Computed values

SiB2O5 (P212121) by DFT-HSE06 → computed direct gap E_g^dir 8.35 eV
LiBC7 (Pnma) by DFT-HSE06 → computed direct gap E_g^dir 0.61 eV
VTa2N5 (Pnma) by DFT-r2SCAN → computed direct gap E_g^dir 1.39 eV
Cu2MgCaAs2 (P21/m) by DFT-HSE06 → computed direct gap E_g^dir 0.76 eV